tetragonal SnO2 (P42/mnm) doped with 5.7×10²⁰ cm⁻³ Mo (2.08% of the Sn sites), periodic array of neutral dopants, at the undoped r2SCAN lattice, no spin-orbit coupling by r2SCAN (remark: not checked against measurements; dopant states pin the Fermi level, so the carrier count is an estimate) => mean energy of the second-lowest minority-spin Mo d level in the conduction band (above the valence band edge) 4.27 eV, bottom of the second-lowest minority-spin Mo d level in the conduction band (above the valence band edge) 4.15 eV, top of the second-lowest minority-spin Mo d level in the conduction band (above the valence band edge) 4.37 eV, filling of the second-lowest minority-spin Mo d level in the conduction band 0.0 %, share on Mo of the second-lowest minority-spin Mo d level in the conduction band 52 %